Calculated properties

Compound & Space group & System & Theory & Remark & Result \\
\hline
Si2N2O & Cmc21 & P on Si's site next to interstitial H, charge -2, atom: P with 2 N at 1.78 to 1.82 Å and 1 Si at 2.28 Å, part of the defect & r2SCAN ΔSCF & such values missed their lab check, which had only other elements & core-level P 2p binding-energy shift (relative to P on Si's site at charge +1) -7.31 eV; initial-state part of the P 2p shift (relative to P on Si's site at charge +1) -6.92 eV; final-state (screening) part of the P 2p shift (relative to P on Si's site at charge +1) -0.39 eV \\
zinc-blende InP & F-43m & interstitial In, charge +3, atom: P with 5 In at 2.58 to 2.71 Å, 2.6 Å from the defect & PBEsol ΔSCF on r2SCAN geometries & such values missed their lab check, which had only other elements; one k-point can split like atoms by about 0.3 eV & core-level P 2p binding-energy shift (relative to the perfect crystal) 0.94 eV \\
β-Si3N4 & - & pair made of a N monovacancy and P on the Si site, charge +2, on the N site with 3 Si at 1.73 to 1.74 Å, atom: P with 3 N at 1.68 to 1.72 Å, part of the defect & HSE06 ΔSCF on r2SCAN geometries & such values missed their lab check, which had only other elements & core-level P 2p binding-energy shift (relative to P on Si's site at charge +1) -1.01 eV \\
diamond-cubic Ge & Fd-3m & P on Ge's site next to interstitial O, at the measured lattice, charge +1, atom: P with 1 O at 1.57 Å and 3 Ge at 2.38 to 2.39 Å, part of the defect & r2SCAN ΔSCF & such values missed their lab check, which had only other elements; one k-point can split like atoms by about 0.3 eV & core-level P 2p binding-energy shift (relative to P on Ge's site at charge +1) 1.03 eV; initial-state part of the P 2p shift (relative to P on Ge's site at charge +1) 0.70 eV; final-state (screening) part of the P 2p shift (relative to P on Ge's site at charge +1) 0.33 eV \\